Ga2Al2P3As (#8) by TASK -> calculated minimum vertical band gap 2.236 eV
In5GaAl2N8 (Cm), -1.2% biaxial strain in the (001) plane by DFT (LDA) -> calculated minimum vertical band gap 0.575 eV
lithium metaarsenate (#167) by HSE06@PBE -> calculated minimum vertical band gap 4.253 eV
Cd2SeTe (#156) by HSE06@PBE -> calculated minimum vertical band gap 0.809 eV